DFT results

When the reaction [C6H5N]H* + Ta(NMe2)5 → [C6H5N]Ta(NMe2)4* + HNMe2 (Ta(NMe2)5 = pentakis(dimethylamido)tantalum) at a full inhibitor layer of aniline (bound by aniline → C6H6N* + ½ H2; 1.9 per nm²), less one molecule per cell, on clean Ru(0001) (1.57 nm² supercell) is calculated with rev-vdW-DF2//r2SCAN+rVV10 (remark: not checked against measurements), the TS energy relative to separated reactants is 0.15 eV, the surface reaction barrier starting from the adsorbed state is 1.22 eV, the reaction energy to the adsorbed products, relative to the separated reactants is -0.63 eV and the ΔE_rxn (separated reactants → separated products) is -0.77 eV.
When the reaction O-H* + MoCl5 → O-MoCl4* + HCl at a full inhibitor layer of trimethoxy(propyl)silane (bound by Si(nPr)(OMe)3 + H* → SiC5H13O2* + CH4O; 2.8 per nm²) on amorphous SiO2 surface with an OH density of 4.1 nm⁻² (1.45 nm² supercell) is calculated with rev-vdW-DF2//r2SCAN+rVV10 (remark: not checked against measurements; a higher saddle may lie on the way; one patch of a glass that a learned potential made; the slab has a lower form), the TS energy relative to separated reactants is 2.70 eV, the surface reaction barrier starting from the adsorbed state is 3.17 eV and the ΔE_TS, inhibited minus uninhibited surface, each at its best site is 3.01 eV.
We ran r2SCAN+rVV10 on the reaction RuO4 → RuO4* (in which the surface's Si-N bond parts) at a full inhibitor layer of butanoic acid (bound by nPrCOOH + NH2* → C4H7O2* + NH3; 4.3 per nm²), less one molecule per cell, on amorphous Si3N4 with 4.3 NH2 and 4.3 NH per nm² (1.16 nm² cell) (remark: not checked against measurements; from a constrained structure, not a true saddle; its edge-sharing tetrahedra may be unusually reactive; one patch of a glass that a learned potential made; other bonds change too; the slab has a lower form) and found that its TS energy relative to separated reactants is 3.99 eV, its surface reaction barrier starting from the adsorbed state is 4.50 eV and its ΔE_TS, inhibited minus uninhibited surface, each at its best site is 3.59 eV.
We ran optB88-vdW//r2SCAN+rVV10 on the reaction MoO2Br2 → MoO2Br* + Br* at a full inhibitor layer of acetylacetone (enol) (bound by Hacac → C5H7O2* + ½ H2; 3.4 per nm²), less one molecule per cell, on bare TiN(100) (1.78 nm² cell) (remark: not checked against measurements; from a constrained structure, not a true saddle; the top may be a constrained point on the way into the layer) and found that its TS energy relative to separated reactants is -0.91 eV and its ΔE_TS, inhibited minus uninhibited surface, each at its best site is 2.80 eV.
We ran r2SCAN+rVV10 on the reaction MoO2Cl2 → MoO2Cl* + Cl* at a full inhibitor layer of butanethiol (bound by BuSH + OH* → C4H9S* + H2O; 3.3 per nm²), less one molecule per cell, on amorphous HfO2 surface with an OH density of 6.7 nm⁻² (1.19 nm² supercell) (remark: not checked against measurements; from a constrained structure, not a true saddle; one patch of a glass that a learned potential made) and found that its TS energy relative to separated reactants is -1.05 eV, its surface reaction barrier starting from the adsorbed state is 0.14 eV and its ΔE_TS, inhibited minus uninhibited surface, each at its best site is 0.69 eV.
We ran r2SCAN+rVV10 on the reaction Hf(MeCp)2Me(OMe) → C14H19HfO* + H* (by C-H scission; Hf(MeCp)2Me(OMe) = methoxo(methyl)bis(methylcyclopentadienyl)hafnium) at a full inhibitor layer of trimethoxy(propyl)silane (bound by Si(nPr)(OMe)3 → SiC5H13O2* + CH2O* + ½ H2; 2.0 per nm²) on bare W(110) (1.48 nm² cell) (remark: not checked against measurements; the reference layer relaxed to a lower form) and found that its TS energy relative to separated reactants is 0.89 eV, its surface reaction barrier starting from the adsorbed state is 2.00 eV and its ΔE_TS, inhibited minus uninhibited surface, each at its best site is 3.83 eV.
We ran r2SCAN+rVV10 on the reaction MoO2Cl2 → MoOCl* + O* + Cl* (in which further bonds part too) on clean Mo(110) (1.12 nm² supercell) (remark: this method missed its lab check on barriers; a higher saddle may lie on the way; a lower path may exist; a structure isn't fully relaxed; other bonds change too) and found that its TS energy relative to separated reactants is -5.16 eV and its max ΔE‡ from a minimum on the path is 0.11 eV.
When the reaction O-H* + Ru(PhEt)(Et-chd) → O-Ru(Et-chd)(PhEt·H)* (Ru(PhEt)(Et-chd) = (1-ethyl-1,4-cyclohexadiene)(ethylbenzene)ruthenium) on amorphous WO3 with an OH density of 4.1 nm⁻², as a model of native W oxide (1.46 nm² supercell) is calculated with HSE06-D3(BJ)//r2SCAN+rVV10 (remark: r2SCAN+rVV10 missed its lab check on barriers; a lower path may exist; its electronic state is in doubt; one patch of a glass that a learned potential made), the TS energy relative to separated reactants is -0.58 eV.
We ran rev-vdW-DF2//r2SCAN+rVV10 on the reaction MoF6 → MoF5* + F* (dissociative adsorption) on clean α-Al2O3(0001) surface (1.37 nm² surface cell) (remark: r2SCAN+rVV10 missed its lab check on barriers; a barrierless path may exist; a lower path may exist; the path was followed in a higher electronic state; the saddle covers only part of the step; the saddle may be that of another motion) and found that its transition state energy with respect to the isolated reactants is -0.47 eV.
We ran rev-vdW-DF2//r2SCAN+rVV10 on the reaction RuO4 → RuO3* + O* at a full inhibitor layer of benzenethiol (bound by PhSH → C6H5S* + ½ H2; 5.4 per nm²), less one molecule per cell, on clean Cu(111) (1.48 nm² supercell) (remark: not checked against measurements; from a constrained structure, not a true saddle; the inhibitors move aside, over an unknown barrier; the top may be a constrained point on the way into the layer) and found that its TS energy relative to separated reactants is 0.36 eV and its ΔE_TS, inhibited minus uninhibited surface, each at its best site is 2.15 eV.
When the reaction O-H* + Ru(tmm)(CO)3 → O-Ru(CO)3(tmm·H)* (Ru(tmm)(CO)3 = tricarbonyl(trimethylenemethane)ruthenium) at a full inhibitor layer of acetylacetone (enol) (bound by Hacac + OH* → C5H7O2* + H2O; 3.0 per nm²) on hydroxylated monoclinic ZrO2(-111), with 4.5 bridging OH per nm² (1.33 nm² cell) is calculated with HSE06-D3(BJ)//r2SCAN+rVV10 (remark: not checked against measurements; from a constrained structure, not a true saddle), the TS energy relative to separated reactants is 3.16 eV, the surface reaction barrier starting from the adsorbed state is 3.66 eV and the ΔE_TS, inhibited minus uninhibited surface, each at its best site is 2.97 eV.